First-principles data

HSE06-D3(BJ)//r2SCAN+rVV10 run on amorphous SiO2 with 4.1 OH per nm², tris(acetylacetonato)ruthenium adsorbed on a full inhibitor layer of bis(dimethylamino)dimethylsilane (bound by SiMe2(NMe2)2 + H* → SiC4H12N* + C2H7N; 2.1 per nm²), less one molecule per cell,, 1.45 nm² cell (remark: not checked against measurements; one patch of a glass that a learned potential made; the reference layer relaxed to a lower form; the slab has a lower form) finished: molecular ΔE_ads (negative for binding) = -1.33 eV